Simulation summary

| crystal | symmetry | case | measured | theory | result |
|---|---|---|---|---|---|
| perovskite potassium trifluoronickelate | - | - | ordered moment 2.2 μB (cubic, for Ni, 4.2 K) | r2SCAN+rVV10 | maximum local spin moment 1.801 Bohr magnetons |
| Al3 Ga1 Sr1 | No. 119 | - | - | PET-OMat-S (machine-learned potential) | volume per atom 22.3 A^3/atom |
| cristobalite silicon(IV) oxide | No. 92 | neutral F in an interstitial position (F_i), supercell of 24 atoms | - | DFT (LDA) | largest atomic shift in the host crystal 0.542 Å |
| Bi2 In1 Sb1 Te6 | No. 8 | free-standing 2D crystal, 1-layer-thick film | - | PBE+D3(BJ) | nearest-neighbor distance averaged over all atoms 3.016 Å; vertical height h between the lowest and highest atoms 7.467 Å; a 4.297 Å; lattice parameter b 7.386 Å |